First-principles data

r2SCAN predicts that RuSi (space group Pm3̄m, no. 221) (under isotropic tensile stress) (remark: past the first instability in r2SCAN) has a distance between the Ru-Si neighbours that the load stretches most (at 18% mean linear strain) of 2.977 Å.